DFT results

According to rVV10, Ru3Ni2Cu in C2 has a density of states N(E) averaged over approximately EF ± 0.4 eV of 1.260 states/eV per atom.
At the DFT-PBEsol level, Ta8W in I4/mmm shows a density of states N(E) averaged over approximately EF ± 0.4 eV of 1.181 states/eV per atom.
According to DFT (LDA), La2Hf in Immm has a density of states N(E) averaged over approximately EF ± 0.4 eV of 1.551 states/eV per atom.
According to DFT-PBEsol, a Vac_Pd[0] center (site 2 of 4) in Sr2Pd3AsP2 in Immm (32 atoms/cell) has a density of states N(E) averaged over approximately EF ± 0.4 eV of 0.350 states/eV per atom.
At the r²SCAN+SOC level, a Vac_Ti[0] center (site 1 of 2) in HfTi2NbN4 in P4mm (32 atoms/cell) shows a density of states N(E) averaged over approximately EF ± 0.4 eV of 0.375 states/eV per atom.
According to DFT-HSE06, PtTa2Te6 in C2/m has a density of states N(E) averaged over approximately EF ± 0.4 eV of 0.191 states/eV per atom.
According to HSEsol, Zn4Al3 in P63/m has a density of states N(E) averaged over approximately EF ± 0.4 eV of 0.299 states/eV per atom.
At the AM05 level, B substituting for As in Cu3AsS4 in P-43m (1 in 4) shows a density of states N(E) averaged over approximately EF ± 0.4 eV of 0.469 states/eV per atom.